We ran PBEsol on SnGe3Se4 (Pmmm) and found that its formation energy per atom is -0.3 eV per atom.
When BeMn2Se2Te (P3m1) is calculated with HSE06 (remark: not the ground state), the formation energy per atom is -0.8 eV per atom.